Simulation summary

Within DD-PBE0 on HSE06 geometries, Zn on Si's site next to interstitial F in diamond cubic Si (Fd-3m) (charge 0, spin 1/2, about Cs symmetry, nucleus: Si with 4 Si at 2.36 Å, 3.7 Å from the atom with the most spin, mean of 2 alike) is found to have a spin density integrated over the atom's Voronoi cell of 0.026 electrons.